F/NH-terminated β-Si3N4(0001) (6.0 F/nm², 6.0 NH/nm²), etch step (*N)2(*NH)SiF + HF(g) + NH3(g) → (*N)(*NH)SiF2 + *NH + NH3(g) (HF breaking the Si-N back bond (to *N), with NH3 as the proton's relay), simulation box with 1.50 nm² in-plane area by HSE06-D3(BJ)//r2SCAN+rVV10 (remark: r2SCAN+rVV10 missed its lab check on barriers; a better way to the gas may need less) => overall energy barrier (largest increase from any state to a subsequent one, including desorption) 1.33 eV
ZnF2(110) plus one ZnF2 unit, ligand transfer F* + SiHCl(CH3)2 → Cl* + SiHF(CH3)2, which hands Cl to the added Zn atom (originally bonded to 5 F), periodic surface cell, 1.65 nm² in area by RPBE//r2SCAN+rVV10 (remark: r2SCAN+rVV10 missed its lab check on barriers; a more strongly bound state lies off this path; the product has a lower form) => overall barrier including desorption (largest rise from any state to a later one) 0.89 eV
inward diffusion of P at the Pd(111) surface, 1.7 P atoms/nm², from its most stable site up to 2.15 Å deep to that 2.15 to 4.3 Å deep by r2SCAN+rVV10 on rescaled rev-vdW-DF2 geometries (remark: not checked against measurements) => energy barrier for the entire pathway, neglecting zero-point vibrational energy 3.36 eV
LiF(100), ligand transfer F* + SiHCl(CH3)2 → Cl* + SiHF(CH3)2, which hands Cl to a top Li atom (originally bonded to 5 F), 1.18 nm² cell by ωB97M-V//r2SCAN+rVV10 (remark: r2SCAN+rVV10 missed its lab check on barriers; the product has a lower form; the saddle covers only part of the step) => overall barrier including desorption (largest rise from any state to a later one) 1.90 eV